DFT results

Hf4N in Pm-3m, (100) surface, ending in Hf2N over 2 Hf; r2SCAN; vacuum work function 3.48 eV
c-silicon, gallium at a substitutional site next to phosphorus at a substitutional site; HSE06; total magnetisation (charge state 0) 0 Bohr magnetons